Simulation summary

Q: What does r2SCAN+rVV10 give for SrMgBiF in P4/nmm, tetragonal?
A: The electron effective mass in the ab plane is 0.20 m_0 and the electron effective mass m$_e$* along the c direction is 1.0 m_0.

Task: estimate the HSE06 result for C6H16Cl4MnN2 in P21/m.
Answer: computed energy gap 5.99 eV

Task: estimate the r2SCAN result for Ba2LuNbO6 in Fm-3m.
Answer: electron effective mass 0.78 m_0

Q: What does r2SCAN+rVV10 give for Cs2CeScSe4 in P-3m1?
A: The n(Se 4p) per atom summed over filled states is 4.9 and the VBM-referenced center of mass of the occupied Se 4p partial DOS is -2.93 eV.

Task: estimate the r2SCAN result for Cu2O3 in Cmmm.
Answer: V/N 9.9 Å³/atom

Task: estimate the HSE06 result for CsAuCl$_2$ in R$\bar{3}$m, rhombohedral.
Answer: computed minimum direct band gap 5.44 eV, computed band gap including spin-orbit coupling 4.73 eV and computed smallest same-k valence-to-conduction gap with SOC 5.15 eV

Task: estimate the r2SCAN+rVV10 shifted to the HSE06 gap result for SrCu$_2$F$_8$ in C2/m, monoclinic.
Answer: n at 589 nm along the indicatrix axis 4° from the crystallographic c axis 1.42, principal refractive index at 589 nm (axis close to the bc-plane normal) 1.74 and n$_b$(589 nm) 1.76

Q: What does r2SCAN give for Nb$_2$V$_3$B$_6$ in Cmmm, orthorhombic?
A: The real part of the dielectric constant at a wavelength of 633 nm is 2.1 and the optical dielectric constant (imaginary part, 633 nm) is 21.

Q: What does r2SCAN give for Au$_6$Sn$_2$Sb in C2/m, monoclinic?
A: The colour parameter L* is 88, the a* (CIELAB colour) is 0.00, the colour coordinate b* is 1 and the CIE 1976 a,b chroma is 1.

Q: What does r2SCAN+rVV10 give for CsTl$_2$NbBr$_8$ in P2/m, monoclinic?
A: The hole effective mass at 2° from the c axis is 0.51 m_0, the effective mass of holes in the b direction is 0.75 m_0 and the m$_h$* (2° from a*) is 20 m_0.

Q: What does r2SCAN give for WMoNiP$_3$ in C2/m, monoclinic?
A: The ΔH$_f$ is -0.51 eV atom⁻¹.

Q: What does r2SCAN give for Sr$_6$CaMg in I4/mmm, tetragonal?
A: The ΔH$_f$ is 0.03 eV atom⁻¹.

Task: estimate the HSE06 result for Lu$_6$IrO$_{12}$ in R$\bar{3}$, rhombohedral.
Answer: computed energy gap 1.97 eV

Q: What does r2SCAN+rVV10 give for KYSnBr$_6$ in P$\bar{3}$1c, trigonal?
A: The electric field gradient (EFG) V$_{zz}$ at potassium nuclei is 0.163 ×10²¹ V/m², the electric field gradient asymmetry η at the potassium nucleus is 0.00, the K quadrupolar coupling magnitude is 0.238 MHz, the highest ν$_{NQR}$(K) is 0.119 MHz, the electric field gradient (EFG) V$_{zz}$ at yttrium nuclei is 0.076 ×10²¹ V/m² and the electric field gradient asymmetry η at the yttrium nucleus is 0.00.

Q: What does HSE06 give for InSn(BF$_4$)F$_2$ in C2, monoclinic?
A: The computed minimum direct band gap is 4.34 eV, the computed band gap including spin-orbit coupling is 3.70 eV and the computed smallest same-k valence-to-conduction gap with SOC is 4.30 eV.

Q: What does r2SCAN+rVV10 give for C$_6$H$_6$CeNO$_8$S in P$\bar{1}$, triclinic?
A: The net magnetization is 0.04 μB per atom.